First-principles data

Task: estimate the r²SCAN result for Ca6ZnGa [I4/mmm].
Answer: heat of formation -0.20 eV atom⁻¹

Task: estimate the r²SCAN result for tetragonal YInSn2 [I4/mmm, No. 139].
Answer: heat of formation -0.45 eV atom⁻¹